Computed values

With r2SCAN+rVV10, we obtain for Rb3Na(O2)4 in I-42m, no. 121 a formation enthalpy of -0.9 eV per atom.
With r2SCAN+rVV10, we obtain for SrIn3 in P6_3/mmc, no. 194 a formation enthalpy of -0.4 eV per atom.
With vdW-DF-cx, we obtain for Ge2As2Te5 in P-3m1, no. 164 a formation enthalpy of 0.0 eV per atom.
Calculations on Cs2Sn2ICl5 in Amm2, no. 38 with r2SCAN+rVV10 yield a formation enthalpy of -1.6 eV per atom.
Calculations on BaAu11Zn in C2/m, no. 12 with r2SCAN yield a formation enthalpy of -0.3 eV per atom.
Calculations on GaTaF6 in C2/c, no. 15 (spin-unpolarized) with r2SCAN yield a formation enthalpy of -3.1 eV per atom.
With r2SCAN, we obtain for MnNi6Al in Fm-3m a formation enthalpy of -0.3 eV per atom.
Calculations on La2MgGeO6 in R-3, no. 148 with r2SCAN yield a formation enthalpy of -3.1 eV per atom.
Calculations on Zr5N6 in C2/m, no. 12 with LDA yield a formation enthalpy of -2.0 eV per atom.
Calculations on Cu2BeGeTe4 in I-4 with HSE06+D3 yield a formation enthalpy of -0.2 eV per atom.
Calculations on Ti2Mn4Al3 in I4/mmm, no. 139 with r2SCAN yield a formation enthalpy of -0.3 eV per atom.
Calculations on Sr2OSe in P4/nmm, no. 129 with r2SCAN+rVV10 yield a formation enthalpy of -2.6 eV per atom.